Computed values

When a single interstitial Ru atom in a-Zn2SiO4 (mean over cells' lowest sites) is calculated with DFT-r2SCAN (remark: not checked against measurements; a learned potential made the glass; charge or spin leaves the guest in some cells; inside a band), the charge-state transition level (−1/0) referenced to the VBM is 3.10 eV.
When one Mg atom on free-standing monolayer 1T-PtSe2 with two Se vacancies, one in each face and as close as they can be (where it lands) is calculated with r2SCAN+rVV10 (remark: this method missed its lab check), the atom-to-midplane distance of the sheet is 1.35 Å.
We ran r2SCAN+rVV10 on t-phase Hf0.5Zr0.5O2 (P42/nmc) with 6.25% Mg (cation-site basis) and 3.12% compensating O vacancies (O-site basis) (clamped to the polar phase's (001) plane at -2% biaxial strain, in its own lowest orientation, one quasi-random Hf15Zr15Mg2O62 cell) (remark: not checked against measurements; the tetragonal cell is distorted, and is tetragonal only on average) and found that its smallest pseudocubic lattice constant is 4.944 Å, its intermediate pseudocubic lattice constant is 5.116 Å and its longest pseudocubic lattice parameter is 5.173 Å.
When adsorbed F atom (F_ad) on free-standing monolayer 1T-ZrS2 is calculated with dielectric-dependent range-separated hybrid r2SCAN (remark: the same atoms are lower as another defect; such values missed their lab check), the charge-state transition level (−1/+1) referenced to the VBM is 0.75 eV, the charge-state transition level (−1/+1) under the CBM is 2.10 eV and the ε(+1/-1) − E_vac is -6.75 eV.
When Al on Zr's site next to interstitial H in HfZrO4 (Pc) (polar orthorhombic phase, Hf and Zr in alternate (001) planes, charge 0, C1 symmetry) is calculated with RPBE at r2SCAN's lattice (remark: further local modes may be missing), the hydrogen–oxygen bond distance in the defect center is 0.987 Å and the d(H···O) from the defect H to the closest acceptor it faces is 1.804 Å.
When a free-standing (100) slab, 1.1 nm thick, of Mo (Im-3m) (7 atomic layers, with 10.1 Cl atoms/nm² adsorbed in an ordered layer on the top face) is calculated with RPBE on rescaled r2SCAN geometries, the max. site magnetic moment is 0.00 μ_B.
We ran a collision-limit estimate on r2SCAN-D4//PBE0-D3(BJ) on the gas-phase reaction GeF2 → GeF + F (remark: not checked against measurements) and found that its log10 of an upper bound on the high-pressure rate constant in s⁻¹ at 200 °C is -44.4, its log10 of an upper bound on the high-pressure rate constant in s⁻¹ at 300 °C is -33.8 and its log10 of an upper bound on the high-pressure rate constant in s⁻¹ at 400 °C is -26.3.
We ran r2SCAN+rVV10 on lanthanum-doped wurtzite Al0.67Sc0.33N (16.7% of cation sites) ((0001) film at 0% biaxial strain, one quasi-random Al24Sc16La8N48 cell, uniform polarization reversal through the layered hexagonal structure) and found that its transition-state cell volume normalized per cation site is 24.59 Å3, its transition-state c/a ratio is 1.424 and its calculated band gap (at the transition state) is 1.56 eV.